First-principles data

| Formula | Case | Functional | Remark | Shortest bond from adsorbate Si to surface Si [Å] | C-H bond length within the adsorbate [Å] | C-Si bond length within the adsorbate [Å] | Si-H bond length within the adsorbate [Å] |
|---|---|---|---|---|---|---|---|
| SiH$_{2}$CH$_{3}$ adsorbed on (112)-oriented, Si-terminated tetragonal MoSi$_{2}$ after prior adsorption of 8.1 Cl atoms/nm² | surface cell area 1.24 nm² | rev-vdW-DF2 | the surface itself rearranges; the layer rearranges into a higher form than its reference, and a lower one may exist; an adsorbed state may be short-lived; the layer has a lower arrangement that the search missed; may include a further rebuilding of the surface | 2.40 | 1.10 | 1.89 | 1.49 |